{"compound": "AlGeO3", "space_group": "#162", "system": "gap: HSE06, wavelength: 171, thickness: 500", "method": "DFT-r2SCAN", "calculated EP at the smallest direct gap [eV]": 3.69}
{"compound": "AgMgInSe3 (silver magnesium indium selenide)", "space_group": "#8", "method": "r²SCAN+rVV10", "calculated EP at the smallest direct gap [eV]": 1.38}
{"compound": "Mn3WO6 (manganese tungsten oxide)", "space_group": "#148", "system": "gap: HSE06, wavelength: 589, thickness: 500", "method": "DFT-r2SCAN", "calculated EP at the smallest direct gap [eV]": 0.05}
{"compound": "chalcopyrite AlAgTe2", "method": "DFT-r2SCAN", "calculated EP at the smallest direct gap [eV]": 3.46}
{"compound": "ZrNb3O6 (zirconium niobium oxide)", "space_group": "#148", "system": "gap: HSE06, wavelength: 589, thickness: 500", "method": "DFT-r2SCAN", "calculated EP at the smallest direct gap [eV]": 0.08}
{"compound": "alpha-As2Te3", "method": "r²SCAN+rVV10", "calculated EP at the smallest direct gap [eV]": 2.27}
{"compound": "SrScSi4N7", "space_group": "P63mc", "system": "gap: HSE06, wavelength: 589, thickness: 500", "method": "DFT-r2SCAN", "calculated EP at the smallest direct gap [eV]": 0.00}
{"compound": "Sr3Al2O6", "space_group": "I4/mmm", "system": "gap: HSE06, wavelength: 589, thickness: 500", "method": "DFT-r2SCAN", "calculated EP at the smallest direct gap [eV]": 0.00}
{"compound": "Ga2MgGeN4", "space_group": "#121", "system": "gap: HSE06, wavelength: 532, thickness: 500", "method": "DFT-r2SCAN", "calculated EP at the smallest direct gap [eV]": 3.86}
{"compound": "SrTi2O5 (strontium titanium oxide)", "space_group": "#63", "system": "gap: HSE06, wavelength: 589, thickness: 500", "method": "DFT-r2SCAN", "calculated EP at the smallest direct gap [eV]": 0.00}
{"compound": "Ga4Al2O9", "space_group": "C2/m", "method": "DFT-r2SCAN", "calculated EP at the smallest direct gap [eV]": 2.40}
{"compound": "wurtzite-derived Zn2PN3", "system": "gap: HSE06, wavelength: 589, thickness: 500", "method": "DFT-r2SCAN", "calculated EP at the smallest direct gap [eV]": 2.26}
{"compound": "Y3InSe6 (yttrium indium selenide)", "space_group": "#36", "method": "DFT-r2SCAN", "calculated EP at the smallest direct gap [eV]": 0.00}
{"compound": "defect chalcopyrite Al2CdTe4", "method": "DFT-r2SCAN", "calculated EP at the smallest direct gap [eV]": 3.61}
{"compound": "brownmillerite Sr2In2O5", "space_group": "Ima2", "method": "DFT-r2SCAN", "calculated EP at the smallest direct gap [eV]": 0.00}
{"compound": "orthorhombic Ca2Si", "system": "gap: HSE06, wavelength: 589, thickness: 500", "method": "DFT-r2SCAN", "calculated EP at the smallest direct gap [eV]": 0.00}
{"compound": "chalcopyrite ZnSiAs2", "method": "r²SCAN+rVV10", "calculated EP at the smallest direct gap [eV]": 0.00}
{"compound": "K2Fe4O7 (potassium iron oxide)", "space_group": "#162", "system": "gap: HSE06, wavelength: 248, thickness: 500", "method": "r²SCAN+U", "calculated EP at the smallest direct gap [eV]": 0.00}
{"compound": "InAlN2", "space_group": "Pna21", "method": "r²SCAN+rVV10", "calculated EP at the smallest direct gap [eV]": 8.54}
{"compound": "ZnMn2O4", "space_group": "I41/amd", "method": "DFT-r2SCAN", "calculated EP at the smallest direct gap [eV]": 0.33}
{"compound": "Ba2ZnWO6", "space_group": "Fm-3m", "method": "DFT-r2SCAN", "calculated EP at the smallest direct gap [eV]": 0.00}
{"compound": "alpha-CsSb", "method": "DFT-r2SCAN", "calculated EP at the smallest direct gap [eV]": 0.00}
{"compound": "chalcopyrite CuAlS2", "space_group": "I-42d", "system": "gap: HSE06, wavelength: 589, thickness: 500", "method": "DFT-r2SCAN", "calculated EP at the smallest direct gap [eV]": 0.00}
{"compound": "β-Mo2HfO8", "system": "gap: HSE06, wavelength: 589, thickness: 500", "method": "DFT-r2SCAN", "calculated EP at the smallest direct gap [eV]": 0.13}